Calculated properties

[hybrid DFT (HSE06)] NaKAuAs [No. 40] (remark: without LO-TO splitting): highest zone-center phonon frequency = 220 cm⁻¹
[SevenNet-0 (machine-learned potential)] LuRhH6 [No. 166]: volume = 9 Å³ per atom
[DFT-PBEsol] Föppl-structure LiO, biaxial ε∥ = -0.8%, (10-10) plane: energy relative to the unstrained cell = 0.640 meV/atom, mean in-plane stress, positive in tension = -1.459 GPa
[hybrid DFT (HSE06)] SrGa4O7 [C2/c], +0.8% uniaxial strain along [001] (remark: without LO-TO splitting): highest zone-center phonon frequency = 833 cm⁻¹
[SCAN+rVV10] RbCoF6 [No. 166]: density of states within about 0.2 eV of the Fermi level = 0.843 states/eV per atom, spin polarisation near the Fermi level = -100 %, largest spin moment on one atom = 1.256 μB
[hybrid DFT (HSE06)] Mn2CdSi [No. 123] (remark: doubtful): bulk modulus = 61 GPa
[rev-vdW-DF2] Sn2Si3 [No. 160]: density of states within about 0.4 eV of the Fermi level = 0.063 states/eV per atom
[PBEsol+D3] Hg3Se2Te [No. 156]: formation energy = -0.1 eV per atom